DFT results

ZrHf3Sr4O12 (P4/m) was studied in LDA (remark: doubtful: it includes the strain energy of another functional's geometry), where its energy of mixing ΔE_mix (reference states: SrHfO3 and SrZrO3, both in space group I4/mcm) equals -0.068 meV atom⁻¹.
Within LDA, ZrHfSr2O6 (I4/m) (remark: doubtful: it includes the strain energy of another functional's geometry) is found to have an energy of mixing ΔE_mix (reference states: SrHfO3 and SrZrO3, both in space group I4/mcm) of -0.022 meV atom⁻¹.